{"formula": "CrO2 (chromium(IV) oxide)", "sg": "C2/m", "case": "metal: Li, role: cathode, start: crystal", "xc": "r2SCAN+U", "capacity for Li down to 1.5 V [mAh/g]": 319, "change of volume with Li down to 1.5 V [%]": 19}